First-principles data

| compound | system | functional | remark | log10 D (cm²/s) at 100 °C, q = +2 | log10 D (cm²/s) at 200 °C, q = +2 | log10 D (cm²/s) at 300 °C, q = +2 | log10 D (cm²/s) at 400 °C, q = +2 |
|---|---|---|---|---|---|---|---|
| an O vacancy in amorphous InGaZnO4 of low density (4.75 g/cm³) | 168-atom sample no. 2 | DD-PBE0 + transition-state theory with r2SCAN prefactors | a learned potential made the glass; not checked against measurements; the highest saddle's energy is only estimated | -26.6 | -21.0 | -17.3 | -14.7 |